First-principles data

Q: What does HSE06 give for Cs<sub>6</sub>KAgO<sub>2</sub> (P-6m2)?
A: The computed E<sub>g</sub> is 0.49 eV.

Task: estimate the PET-OMat, harmonic, on a structure that the potential relaxed and DFT didn't result for LiGdIrH6 (F-43m) (element: H).
Answer: rms displacement of H along one axis at 298 K from a machine-learned potential 0.181 Å